## monoclinic ordered CdS<sub>0.6</sub>Se<sub>0.4</sub> [Cm]
PET-MAD-S 1.6+D3(BJ) (machine-learned potential) results
mean atomic volume: 26 Å3/atom

## tetragonal CaFePN [P4/nmm], (100) slab, 3.6 Å film
r²SCAN+SOC results
remark: doubtful: it includes the strain energy of another functional's geometry
surface energy σ: 1.6 J/m2

## BaIrNiCu [R3m], (11-20) surface, 4.2 Å film
PBEsol results
surface energy σ: 1.5 J/m2

## Ti3RhCo2Ir6 [P2/m]
HSE12s results
calculated bandgap energy: 0.0 eV

## Si5C [P-4m2]
GFN1-xTB (tight binding) results
density of states within about 0.4 eV of the Fermi energy: 0.055 states/eV per atom

## tetragonal Ru<sub>2</sub>NiCuAl<sub>4</sub> [I4mm]
r2SCAN results
mean atomic volume: 13 Å3/atom

## hexagonal Mg<sub>3</sub>Zr<sub>4</sub> [P6<sub>3</sub>/m], (0001) slab, 12.4 Å film
r2SCAN results
density of states within about 0.2 eV of the Fermi energy: 0.993 states/eV per atom

## trigonal BaBi<sub>2</sub>O<sub>6</sub> [P-31m], (10-11) slab, 14.8 Å film
PBEsol results
ionization potential (IP): 6.7 eV

## tetragonal Zr<sub>3</sub>Pd<sub>4</sub>As<sub>4</sub> [I-42m]
PBEsol results
E<sub>f</sub>: -0.7 eV per atom

## CaCu<sub>4</sub>Zn<sub>2</sub>, (101) film, about 8 Å thick (on the ordered crystal's own axes), with Au for the outermost Cu
r2SCAN results
vacuum work function: 4.7 eV

## rhombohedral BaMg<sub>2</sub>Ag<sub>4</sub>Zn [R-3m], (11-20) slab, 6.9 Å film
HSE06 results
density of states within about 0.2 eV of the Fermi energy: 0.430 states/eV per atom

## monoclinic CsRbPdSe<sub>2</sub> [C2/m]
r²SCAN+SOC results
electron effective mass: 0.80 m0